When orthorhombic ordered W0.75Mo0.25Ta2 (space group Immm, #71) is calculated with r2SCAN, the formation energy from the elements is -0.08 eV per atom.

We ran rSCAN on cubic ordered PtAl0.75Ga0.25 (space group Im-3m, #229) and found that its average DOS within approximately ±0.4 eV of the Fermi level is 0.323 states/eV per atom.